DFT results

We ran r²SCAN+rVV10 on the etch step (*N)2TiF2 + HCl(g) → (*N)TiClF2 + *NH (HCl breaking the Ti-N back bond; once the site has reacted with 1 HF; Ti in place of the reacting Si atom; the site also has a dative bond to *NH2) on β-Si3N4(0001) slab capped with 6.0 NH2/nm² and 6.0 NH/nm² (periodic slab with a lateral area of 1.50 nm²) (remark: a lower adsorbed state, with the proton already passed, may exist) and found that its zero-point correction to the adsorption energy before reaction is 0.05 eV.